Simulation summary

crystal  symmetry  system  functional  remark  result
Sn<sub>6</sub>In<sub>5</sub>  C2/m  (110) facet, thickness t = 16.2 Å  HISS  doubtful: it includes the strain energy of another functional's geometry  surface energy σ 0.31 J m-2
Al<sub>9</sub>Ni<sub>2</sub>Co<sub>4</sub>  R3  -  PBEsol  -  atomic volume 13.4 Å³ per atom
CuPtCo  I4mm  (100) facet, thickness t = 4.0 Å  HSE06  doubtful: it includes the strain energy of another functional's geometry  surface energy σ 1.81 J m-2
Na2MnSnSe4  I-4  -  SOGGA  doubtful: it relaxed to a cell whose proportions differ from the given one's by over 8%  highest spin magnetic moment among all atomic sites 4.104 Bohr magnetons
WNb<sub>3</sub>SeTe<sub>7</sub>  Cm  V<sub>Te</sub><sup>×</sup> (site 3 of 7), 36-atom supercell, referenced to the pure elements  HSE06  doubtful: it includes the strain energy of another functional's geometry  formation energy 2.68 eV
AuPd<sub>4</sub>W  Pmmm  (110) facet, thickness t = 4.5 Å  HSE06  doubtful: it includes the strain energy of another functional's geometry  surface energy σ 1.42 J m-2
Rh<sub>2</sub>SrB<sub>2</sub>N  I4/mmm  Ca<sub>Sr</sub>, site fraction 1/5  PBEsol  -  energy of substitution -0.17 eV
Sc7In  Fm-3m  Lu substituting for Sc (next to 2 In and 10 Sc), 1 in 28  PET-OMat-S (machine-learned potential)  -  energy of substitution 0.05 eV